First-principles data

Compound, Symmetry, Case, Method, Remark, Result
CaMg₁₂Cd₃Te₁₆, I4̄3m, -, HSEsol, -, cell volume per atom 33.8 A^3/atom
Cu₃O₂, R3̄m, -, r2SCAN, -, shear modulus 12 GPa; Young's modulus of elasticity 35 GPa
Y₃GaO₆, Cmc2₁, (110)-oriented surface, "DD-RSH-CAM, as a correction to r²SCAN", -, depth of the valence band maximum below the vacuum level from DD-RSH-CAM 7.11 eV; DD-RSH-CAM electron affinity 0.30 eV
MnCo₇, Im3̄m, -, "r²SCAN, from the Fermi surface", -, average unscreened plasma frequency 7.48 eV
bixbyite In2O3, Ia-3, -, "HSE06 (on a learned potential's structures, which DFT didn't relax again where its forces were small, with any size correction from that potential's own relaxations, and in HSE06's lattice)", here with no correction for the supercell's size, copper interstitial migration energy along the most favorable pathway (HSE06) 0.27 eV
Cu₂CdGeTe₂Se₂, C2, -, r2SCAN, -, electronic part of the relative permittivity at the r²SCAN level 13.68
Pd₇Au₅, C2/m, (010)-oriented surface, r2SCAN, -, work function φ 5.18 eV
Mg₂₄CdZn₄Ni₃O₃₂, I4/mmm, -, r²SCAN+U, the magnetic order is undecided, magnetic moment 0.03 μB/atom
Sr₄Ag₃Cd, Pmm2, -, r2SCAN, -, cell volume per atom 32.6 A^3/atom
Pd5PbSe2, I4/mmm, -, r2SCAN, -, theoretical density 9.71 g/cc; energy relative to competing phases 36 meV per atom; cohesive energy Ec 3.86 eV/atom; DOS at the Fermi level 0.49 per eV per atom
Ag12HgS6, R-3, -, HSE06, -, formation energy -0.09 eV/atom
Sr₃Ga₂O₆, R3̄, -, evGW0, -, calculated bandgap energy 5.58 eV